When antipolar orthorhombic (Pbca) ZrO2 with Sn on 3.12% of the cation sites and uncompensated vacancies on 1.56% of the O sites (stress-free, one quasi-random Zr31SnO63 cell) is calculated with r2SCAN+rVV10, the average AIM (Bader) charge of Sn is 1.48 e, the average AIM (Bader) charge of Zr is 2.69 e and the average AIM (Bader) charge of O is -1.34 e. When HfO2 (Pbcn, SG 60) with tin at 3.12% of cation sites (fully relaxed, single Hf31SnO64 SQS) is calculated with r2SCAN+rVV10, the average AIM (Bader) charge of Sn is 2.62 e, the average AIM (Bader) charge of Hf is 2.74 e and the average AIM (Bader) charge of O is -1.37 e. We ran r2SCAN+rVV10 on Pbca-phase HfO2:Sn (Sn on 6.25% of cation sites) containing uncompensated vacancies on 3.12% of O sites (fully relaxed, single Hf30Sn2O62 SQS) and found that its average AIM (Bader) charge of Sn is 1.45 e, its average AIM (Bader) charge of Hf is 2.72 e and its average AIM (Bader) charge of O is -1.36 e.